Simulation summary

## Ga4N3As (P3m1), +1.5% biaxial strain in the (10-10) plane
DFT (PBEsol) results
remark: doubtful
energy relative to the unstrained cell: 4.751 meV/atom